crystal; symmetry; functional; result
La2Pt2GeAs; #187; r2SCAN; "La 5d electron count per atom (filled states) 1.9; band center ε_5d − EF of occupied La states -2.74 eV; La 4f electron count per atom (filled states) 0.2; band center ε_4f − EF of occupied La states -1.81 eV; Pt 5d electron count per atom (filled states) 9.0; band center ε_5d − EF of occupied Pt states -3.37 eV"
TiFe4Ga3; #47; r2SCAN; "Ga 4p electron count per atom (filled states) 2.6; band center ε_4p − EF of occupied Ga states -4.08 eV"
Ba2Pd6SnAs; #166; r2SCAN; "Ba 5p electron count per atom (filled states) 6.0; band center ε_5p − EF of occupied Ba states -13.95 eV; Pd 4d electron count per atom (filled states) 9.4; band center ε_4d − EF of occupied Pd states -2.89 eV; Sn 5s electron count per atom (filled states) 1.4; band center ε_5s − EF of occupied Sn states -8.36 eV"
ordered Cs1.5Na0.5BeF4; #164; r2SCAN; "Cs 5p electron count per atom (filled states) 5.9; Cs 5p-band center vs. VBM (occupied states) -4.45 eV; F 2p electron count per atom (filled states) 5.7; F 2p-band center vs. VBM (occupied states) -1.18 eV"